crystal  space group  theory  direct absorption onset at α = 1 μm⁻¹ [eV]  computed absorption onset energy minus bandgap [eV]  direct absorption onset at α = 10 μm⁻¹ [eV]  optical absorption coefficient for vertical transitions at a wavelength of 589 nm [per μm]  photovoltaic efficiency limit of a 0.5 μm film from direct optical transitions [%]
Na2TeBr6  R-3  r²SCAN+rVV10 shifted to the HSE06 gap  3.37  0.15  3.37  0.00  1.8
ScBaNaSi$_2$O$_7$  P2$_1$/m, No. 11  r²SCAN shifted to the HSE06 gap  6.78  0.39  7.01  0.00  0.0